DFT results

Ga2O3 with an amorphous structure, Ga atom (bonded to 4 O; 3.93 Å from the defect) at interstitial H (charge -1; as a hydroxyl; nearest metals Ga at 2.5 Å, Ga at 2.6 Å, Ga at 2.9 Å, Ga at 3.2 Å and Ga at 3.2 Å)
functional: LAK on r2SCAN geometries
remark: such values missed their lab check; a learned potential made the glass; it may ionize in a larger cell; metals trap two of the electrons
quadrupole coupling C_Q of ⁷¹Ga: -17.9 MHz